Computed values

1. AsTe [Fm-3m]: r2SCAN+rVV10 density 6.63 g/cm³, energy above competing phases 125 meV/atom, cohesive energy 2.66 eV/atom, states at Fermi level 0.48 per eV per atom
2. O4V2Zn [I41/a]: r2SCAN+U density 5.16 g/cm³, energy above competing phases -46 meV/atom; vs expt.: O4V2Zn (spinel, Fd-3m): density 5.17 g/cm³ (X-ray density)
3. Fe5Pd7 [C2/m]: r2SCAN density 10.13 g/cm³, energy above competing phases 35 meV/atom, cohesive energy 4.44 eV/atom, states at Fermi level 0.63 per eV per atom
4. Bi5Pd3Sr2 [Cmc21]: r2SCAN+rVV10 density 9.88 g/cm³, energy above competing phases 39 meV/atom, cohesive energy 3.56 eV/atom, states at Fermi level 0.35 per eV per atom
5. CuGa2LiTe4 [I-4]: r2SCAN+rVV10 density 5.35 g/cm³, energy above competing phases 10 meV/atom, cohesive energy 3.24 eV/atom
6. Au2Sc [I4/mmm]: r2SCAN density 13.27 g/cm³, energy above competing phases -94 meV/atom, cohesive energy 4.50 eV/atom, states at Fermi level 0.34 per eV per atom
7. CFe3Zn [R-3m]: r2SCAN density 7.18 g/cm³, energy above competing phases 97 meV/atom, cohesive energy 4.53 eV/atom, states at Fermi level 0.34 per eV per atom
8. Sc2NiAs [Amm2]: r2SCAN density 5.26 g/cm³, energy above competing phases 36 meV/atom, cohesive energy 4.89 eV/atom, states at Fermi level 0.44 per eV per atom
9. Sb2SnZn [I-42d]: r2SCAN density 5.63 g/cm³, energy above competing phases -38 meV/atom, cohesive energy 2.57 eV/atom; vs expt.: density 5.752 g/cm³ (chalcopyrite, X-ray)
10. Au9Sr2Zn3 [C222]: r2SCAN+rVV10 density 13.38 g/cm³, energy above competing phases 12 meV/atom, cohesive energy 3.54 eV/atom, states at Fermi level 0.25 per eV per atom
11. AuCs3Sn4 [Pmmn]: r2SCAN density 5.07 g/cm³, energy above competing phases -44 meV/atom, cohesive energy 2.74 eV/atom
12. YbVO3 [Pnma]: r2SCAN density 8.31 g/cm³, energy above competing phases -47 meV/atom, cohesive energy 6.20 eV/atom
13. Sc3Si3Ti2 [P63/mcm]: r2SCAN density 3.69 g/cm³, energy above competing phases 13 meV/atom, cohesive energy 5.22 eV/atom, states at Fermi level 0.67 per eV per atom
14. S7Sc5 [C2/m]: r2SCAN density 3.22 g/cm³, energy above competing phases 51 meV/atom, cohesive energy 5.55 eV/atom, states at Fermi level 0.17 per eV per atom
15. CrO6Zr2 [P-1]: r2SCAN+U density 5.65 g/cm³, energy above competing phases 140 meV/atom
16. As3Ga5S3 [Pmm2]: r2SCAN+rVV10 density 4.50 g/cm³, energy above competing phases 23 meV/atom, cohesive energy 3.64 eV/atom